Calculated properties

compound	space group	case	theory	remark	result	experiment
Hf2S3Se	Cm	sheet, 1 layer	PBE+D3(BJ)	-	conduction-band effective mass 0.38 m_0	-
W2Mo2SeTe7	P3m1	neutral W vacancy (next to 3 Se and 3 Te), 36-atom cell	LDA	doubtful	M_tot per cell 0.004 μ_B	-
GaAlO3	Cm	Sn substituting for Ga (6-fold site), 16.7% Sn	PBEsol	-	unit cell dimension a 12.22 Å; lattice constant b 3.022 Å; c-axis lattice parameter 5.777 Å; ⟨dNN⟩ (dopant site, 6-fold coordination) 2.153 Å; relative change in volume per atom 4.060 %	-
TiNb	Cmmm	(100) surface, 6.5 Å film	revPBE+SOC	-	DOS within ~0.2 eV of EF 1.444 states/eV per atom	-
Ba2SeTe	P4/mmm	-	PBEsol	-	ω_max(Γ) of the simulation cell 123.5 cm^-1; ΔH_mix relative to BaTe (Fm-3m) and BaSe (Fm-3m) 34.63 meV per atom	-
Ge7Si5	R3	neutral Si vacancy (site 5 of 5), 24-atom simulation cell, Ge-rich chemical potentials	PBEsol	-	defect formation energy 2.5 eV	-
Al3C3Zn	R3m	-	PBEsol	-	E_form 0.2 eV per atom	-
A15 BiNb3	-	-	AM05	-	V/N 19 Å³/atom	-
CdI2-type HfS2	-	substitutional Sc impurity at the Hf site, biaxial ε∥ = +3% on (0001), doping level 1/9	PBE+D3(BJ)	doubtful	M_tot per cell 0.686 μ_B; highest spin moment of any atom 0.030 μ_B	-
HfSe4Si4Zr3	I4mm	-	PBEsol	-	theoretical density 6.789 g cm⁻³; mean distance to the closest neighbouring atom 2.663 Å; unit cell dimension a 5.055 Å; c-axis lattice parameter 16.86 Å; avg. distance from Zr to its 9 NNs 2.801 Å; avg. distance from Hf to its 9 NNs 2.794 Å	-
MgSe2Zn(11-20) surface	P3m1	6.2 Å thin film	PBE	-	EA 3.5 eV	-
NiAl	R-3m	Ge substituting for Al, 1 in 16	PBE	-	substitution energy 0.5 eV	-
BiK2NbO6	Fm-3m	substitutional Mo impurity at the Bi site, 1 out of 4	r2SCAN	-	substitution energy -5.7 eV	-
CoNi2Si6(11-20) surface	P-3m1	7.6 Å thin film	PBE	-	mean distance to the closest neighbouring atom 2.321 Å; distance between the top and bottom atomic planes of the slab 5.848 Å; minimum atomic pair distance r_min 2.296 Å	-
CGe3(11-20) surface	R3m	3.6 Å thin film	PBE	doubtful: it includes the strain energy of another functional's geometry	surface energy per unit area 0.4 J m-2	-
In2O3	Pbcn	(010) surface, 5.5 Å film	PBE0@PBE	-	EA 5.2 eV	In2O3 (Ia-3): electron affinity = 4.3 eV
C5Ti2Zr3	C2/m	-	PET-OMAD-S (machine-learned potential)	-	V/N 12 Å³/atom	-
BPS4	I222	neutral B vacancy, under +2.4% of biaxial strain in the (001) plane, 36-atom cell	LDA	doubtful: the moment doesn't fit the electron count, so bands are partly filled on this k-mesh	M_tot per cell 2.849 μ_B; highest spin moment of any atom 0.544 μ_B	-
NRe2(10-10) surface	P63/mmc	9.9 Å thin film	revPBE	-	work function Φ 4.8 eV	-
TaNbC	P3m1	-	PET-OMAD-S (machine-learned potential)	-	VRH shear modulus G 89.10 GPa; polycrystalline Young's modulus (Hill) 234.2 GPa; elastic stiffness constant C11 384.8 GPa; elastic stiffness constant C12 109.5 GPa; elastic stiffness constant C13 132.0 GPa; elastic stiffness constant C33 372.8 GPa	-
KNaLi2Te2	Pmma	(110) surface, 7.0 Å film	PBEsol	-	surface energy per unit area 0.4 J m-2	-
rutile GeO2	P42/mnm	(001) surface, 4.3 Å film	LDA	-	calculated energy gap 0.5 eV	bulk GeO2 (rutile, P42/mnm): band gap = 4.68 eV
LiNS3	R-3c	-	PBE	-	DOS within ~0.4 eV of EF 0.187 states/eV per atom	-
AsF6Rb(11-20) surface	R-3	3.8 Å thin film	PBEsol	-	surface energy per unit area 0.1 J m-2	-
InGaAlN3	Cm	(010) surface, 6.5 Å film	PBE	-	ionization energy 5.5 eV	-
AsFMo	R3m	-	PET-MAD-S 1.6+D3(BJ) (machine-learned potential)	-	V/N 16 Å³/atom	-
Al3Ni2Ru	P2/m	-	WC	-	DOS within ~0.4 eV of EF 0.408 states/eV per atom	-
CdMg2O4Zn	Pm	-	PBE	-	unit cell dimension a 5.398 Å; lattice constant b 3.360 Å; c-axis lattice parameter 5.893 Å	-
zinc-blende SiGe	F-43m	(110) surface, 4.0 Å film, hydrogen-capped	PBE	-	ionization energy 5.0 eV	-
NiPtTe2(10-10) surface	P-3m1	10.8 Å thin film	PBE	-	DOS within ~0.2 eV of EF 0.625 states/eV per atom	-
O4SiSn	Cmmm	-	PBE	-	V/N 10 Å³/atom	-
Si4TiW(110) surface	F222	6.0 Å thin film	LDA	-	mean distance to the closest neighbouring atom 2.431 Å; distance between the top and bottom atomic planes of the slab 5.471 Å; minimum atomic pair distance r_min 2.349 Å	-